Calculated properties

crystal	space group	system	theory	remark	result
N vacancy in the near-interface region of Si₃N₄ on polar-face GaN	-	a-Si₃N₄/GaN(0001̄) N-face, interface 2, 4.0 Å into the a-Si₃N₄, site bonded to 3 Si, E_F = E_VBM(GaN), N₂ molecule reference	HISS	one site in one model; the defect moves or rebonds away from this site; not checked against measurements	E_form(q = -1) 6.16 eV
CH₃NCH* → CH₃N* + CH* on Si-terminated CoSi₂(111) with 13.5 preadsorbed Si atoms/nm²	-	slab area 1.12 × 10⁻¹⁴ cm² per cell	optB88-vdW//rev-vdW-DF2	not checked against measurements; the surface itself rearranges	reaction energy relative to isolated adsorbed species, without coadsorbate interactions -0.82 eV
Si–N bond rupture upon H₂SO₄ attack on the silicon nitride model compound Si(NHSiH₃)₃-NH₂ in aqueous media	-	with 3 extra water molecules treated explicitly, 1 mol L⁻¹ preassembled etchant, via an associative pathway	ωB97M-V/C-PCM//B3LYP-D4	this method missed its lab check; ωB97M-V's Si-N barriers are far below those from measured etch rates	maximum Gibbs energy rise from the reactants or any minimum to a later transition state at 25 °C 50.0 kJ mol⁻¹; per-bond log10 TST rate (rate in s⁻¹) for 1 M preassociated etchant at T = 25 °C 4.0
amorphous 1:4:1 indium-gallium-zinc oxide	-	Ga atom (neighbours O at 1.81, 1.86 and 1.87 Å; H at 1.62 Å; nearest metal Ga at 2.95 Å; 1.62 Å from the defect) at an O vacancy holding two H (charge +1; as two H on metals; the missing O was bonded to 3 Ga and 1 Zn; nearest metals Ga at 1.8 Å, Ga at 2.0 Å, Ga at 2.4 Å, Zn at 2.5 Å and Ga at 3.5 Å)	HSE06 on r2SCAN geometries	a learned potential made the glass; the structure isn't a minimum in HSE06; this form is never the stable one in HSE06	s-projected atomic spin population (PAW sphere) 0.001 electrons; p contribution to the atom's net spin in its projector augmented-wave (PAW) sphere 0.003 electrons; d-orbital spin population in the atom's PAW sphere 0.001 electrons
Mn_4 on single-layer MoS₂	-	unreacted with the surface	PBEsol	the same calculation in r2SCAN+rVV10 missed its lab check; rests on an intact structure that is metastable against reacting with the surface; its magnetic state differs between methods	energy of the heaped or upright form less the flat-lying form -0.33 eV
F-terminated Si(100)-(2×1) (one F per dimer atom)	-	etch step (*Si)2(*SiF)Si• + HCl(g) → (*Si)2(*SiF)SiCl + H(g) (the dangling bond taking Cl from HCl), simulation box with 1.18 nm² in-plane area	RPBE//r2SCAN+rVV10	not checked against measurements	energy change on adsorption of the intact reactant (negative if bound) 0.14 eV; overall reaction energy (isolated reactants to isolated products) 0.67 eV; energy of reaction from infinitely separated reactants to surface-bound products prior to desorption 0.70 eV; desorption energy of the gas-phase product -0.03 eV
gaseous HOCO	-	name: hydroxyformyl radical	ωB97X-D3(BJ)	-	bond length r(O-H) 0.975 Å; shortest distance between bonded carbon and oxygen atoms 1.181 Å; maximum bond length d_max(C–O) 1.327 Å
(Ta, N)-codoped HfO₂ in the antipolar Pbca structure (3.12% cation and 1.56% anion substitution, respectively)	-	unstressed, disorder represented by a single Hf₃₁TaO₆₃N quasirandom cell	PBEsol	not checked against measurements	energy difference from the polar Pca2_1 phase, E − E(Pca2_1) -15.9 meV per formula unit
F at the Ir Σ3 (112)[11̄0] symmetric tilt GB (fcc)	-	area per solute atom of 0.72 nm²	r²SCAN	not checked against measurements	surface binding energy of the solute relative to a substitutional site in bulk Ir, negative for binding, for the site inherited from the cleaved boundary -3.22 eV
gas-phase reaction YCl3(NH2Me) → YCl3 + MeNH2	-	-	CCSD(T)//PBE0-D3(BJ)	not checked against measurements	BDE_298 159.1 kJ mol⁻¹
NbAs	I4₁md	self-supporting film (orientation (112), thickness 0.45 nm), 4 atomic planes, top and bottom surfaces differ, upper one terminated by Nb	PBEsol on rescaled r2SCAN geometries	this method missed its lab check on elements' work functions; counted from a Fermi level inside its gap	mean work function φ (upper and lower surfaces) 4.62 eV
interface model of monoclinic HfO₂(001) on a-SiO₂	-	O atom (bonded to 2 Hf at 1.92 to 1.95 Å with an angle of 159°; 2.7 Å from the defect's centre; 0.7 Å into the monoclinic HfO2 from the interface) at an O vacancy with added 2 H (charge 0; 1.2 Å into the monoclinic HfO2 from the interface) in a stack	PBEsol ΔSCF on HSE06 geometries	atoms' shifts narrowly missed their lab check; one small model of the interface	O 1s XPS peak shift on the binding-energy scale, measured from the mean position inside the defect-free monoclinic-phase HfO₂ -0.45 eV; O 1s binding-energy shift excluding final-state screening, referenced to the average inside monoclinic HfO₂ without the defect -0.47 eV; final-state contribution to the O 1s core-level shift relative to the average line inside defect-free monoclinic HfO₂ 0.02 eV
amorphous SiO₂ after drying, with 1.4 free OH/nm² and exposed, strained Si centers	-	C atom (in C5HF6O2; bonded to H and 2 C) of reacted hexafluoroacetylacetone (enol) (split into C5HF6O2 (on Si) and H (on O)), surface coverage 0.69 nm⁻²	r2SCAN+rVV10	one small patch, and a learned potential made the glass; the surface is metastable, as it has a lower form; other products may be lower	r(C-H) 1.08 Å; lower end of the C–C bond-length range 1.35 Å; C-C bond length (max) 1.46 Å; height above the topmost non-hydrogen atom of the adsorbate-free surface 1.0 Å
α-PbO₂-type (TiO₂)_8 cell with In occupying 1 and P occupying 1 of the Ti positions	-	space group P1, fully optimized lattice, most stable atomic arrangement found	r2SCAN+rVV10	not checked against measurements; the α-PbO2-type cell's phonons weren't tested	mean Ti–X distance (X = bonded atom) 1.916 Å; effective co-ordination number of titanium 4.9; mean P–X distance (X = bonded atom) 1.563 Å; effective co-ordination number of phosphorus 4; mean In–X distance (X = bonded atom) 2.152 Å; effective co-ordination number of indium 5.7
an extra Mo atom in amorphous SiBCN with 8% H	-	charge +1, mean over cells	r2SCAN+rVV10 on r2SCAN geometries	not checked against measurements; the glass is a bond-switching model; an electronic state is unsure; the guest binds to a flaw of the glass in some cells; may be too low, as a lower state was found; a lower path may be missing	energy barrier to migrate 10 Å from the most stable site 4.01 eV
the Si vacancy on Sc/Si-terminated CrB-type ScSi(001)	-	ideal cut	RPBE + transition-state theory with r2SCAN vibrations	the same calculation in r2SCAN missed its lab check on pure metals' adatoms	log10 D of the defect itself, not weighted by its concentration, in cm²/s at 300 °C across [100] -18.0; log10 of the mass-transfer surface diffusivity δ_s·D_s in cm^3/s across [100] at 100 °C, stoichiometric composition -45.7; log10 of the mass-transfer surface diffusivity δ_s·D_s in cm^3/s across [100] at 300 °C, stoichiometric composition -33.0; log10 of the mass-transfer surface diffusivity δ_s·D_s in cm^3/s across [100] at 400 °C, stoichiometric composition -29.5